a free-standing (-111) film of 5 cation layers cut from monoclinic (P21/c) ZrO2 (with 4 HF taken up on each face per 44 Å² cell) was studied in r2SCAN+rVV10 (remark: not checked against measurements), where its surface energy per unit area (mean of both faces, relative to the crystal and free HF at 0 K) equals -1.05 J m-2, its energy above the monoclinic bulk (space group P21/c), with HF referenced to the free molecule at 0 K equals -291.4 meV per cation and its ΔE per adsorbed HF with respect to the clean film (negative when adsorption is favored) equals -1.672 eV.

a free-standing (110) film of 6 cation layers cut from non-polar orthorhombic (Pbcn) HfO2 (indexed on a 4.9 × 5.7 × 5.2 Å cell, bare) was studied in LDA on r2SCAN+rVV10 geometries (remark: not checked against measurements), where its surface energy per unit area (mean of both faces) equals 1.62 J m-2, its energy above the bulk monoclinic (P21/c) polymorph equals 515.6 meV per cation, its ΔE_bulk of the parent phase relative to the m-phase (P21/c) equals 184.9 meV per cation and its magnitude of the vacuum potential step across the slab equals 0.00 eV.

a freestanding (010)-oriented Hf0.5Zr0.5O2 thin film 6 cation layers thick, cut from the ferroelectric orthorhombic Pca2_1 phase (polar c axis, layer-by-layer Hf/Zr ordering, 1 adsorbed HF per face per 27 Å² surface unit cell) was studied in r2SCAN on r2SCAN+rVV10 geometries (remark: not checked against measurements), where its surface energy per unit area (mean of both faces, relative to the crystal and free HF at 0 K) equals 0.52 J m-2, its energy above the monoclinic bulk (space group P21/c), with HF referenced to the free molecule at 0 K equals 197.6 meV per cation, its ΔE_bulk of the parent phase relative to the m-phase (P21/c) equals 54.6 meV per cation and its ΔE per adsorbed HF with respect to the clean film (negative when adsorption is favored) equals -2.394 eV.